Computed values

DFT-HSE06 gives the (11-20) surface of SrMnTeO6 in P312 (10.2 Å film) an ionization potential (IP) of 7.45 eV.
DFT-HSE06 predicts that CdSiSbAs in I212121 has a G_VRH of 30.37 GPa, a VRH Young's modulus of 77.77 GPa, a Voigt-Reuss-Hill Poisson ratio ν_VRH of 0.280, a longitudinal acoustic velocity (polycrystalline average) of 4.378 km/s, a transverse wave speed c_T in a polycrystalline solid of 2.419 km/s and a θ_D from elastic constants of 267.6 K.
HSE06+D3 predicts that SbS₂ in C2/m, no. 12 has a volume per atom of 24.3 Å³ per atom.
DFT-r2SCAN gives Y₄RuIr₂(10-11) surface in R-3m, no. 166 (8.1 Å film) a γ_surf of 1.42 J/m2.
DFT-r2SCAN gives a neutral Ca-on-Co antisite in Ca3CoRhO6 in R-3c (44-atom cell) a total spin magnetic moment of the cell of 13 μ_B and a maximum atom-resolved spin moment of 2.886 μ_B.
PET-OMat-S (machine-learned potential) predicts that Ir₄Co in R-3m, no. 166 has a c44 of 162.9 GPa, a Voigt-Reuss-Hill Poisson ratio ν_VRH of 0.237, a longitudinal acoustic velocity (polycrystalline average) of 5.254 km/s, a transverse wave speed c_T in a polycrystalline solid of 3.084 km/s and a θ_D from elastic constants of 423.3 K.
DFT-r2SCAN gives SrCaCuGe2Si in Fmmm a density of states N(E) averaged over approximately E_F ± 0.4 eV of 0.208 states/eV per atom.
r²SCAN+D3(BJ)-ATM gives ZrICl in Cm, no. 8 a volume per atom of 28.9 Å³ per atom.
DFT-PBEsol predicts that Ca₂La₄As₃N₂ in I4/mmm, no. 139 has a density of states N(E) averaged over approximately E_F ± 0.4 eV of 0.233 states/eV per atom.
DFT-HSE06 gives Mg2Pd3As2 in C2/m a theoretical bandgap of 0.00 eV.
MACE-MPA-0 (machine-learned potential) gives RbKH₂I₄ in I422, no. 97 an ω_max(Γ) of the simulation cell of 819.3 1/cm and an alloy formation enthalpy from the I4/mcm parent compounds KHI₂ and RbHI₂ of 2.457 meV per atom.
DFT-HSE06 gives a (110) film of Au₂Al (about 8 Å thick) a density of states N(E) averaged over approximately E_F ± 0.2 eV of 0.299 states/eV per atom.
DFT-r2SCAN gives In substituting for Sn (6-fold site) in Sn2GeSi3N8 in R3m (1 in 4) a lattice parameter along the a axis of 5.801 Å, a c lattice constant of 14.65 Å, a mean dopant–neighbour distance over the 6 closest atoms of 2.144 Å and a change in average atomic volume of 0.367 %.
DFT (LDA) gives Cu substituting for Ni (site 3 of 4) in CaY₃Ni₈ in Cm, no. 8 (1 in 24) a density of states N(E) averaged over approximately E_F ± 0.4 eV of 0.750 states/eV per atom.
DFT-r2SCAN gives a neutral Ga vacancy defect (site 3 of 3) in Ga₃Al₄P₄As₃ in R3m, no. 160 (42-atom cell) a mean radial shift ⟨Δr⟩ of the defect's first neighbours (negative if inward) of -0.213 Å and a maximum host-atom displacement Δr_max of 0.249 Å.
DFT-PBEsol gives neutral interstitial I in AgCu₂I₄ in P-42m, no. 111 (28-atom cell, from the pure elements) a formation energy E_f of 0.81 eV.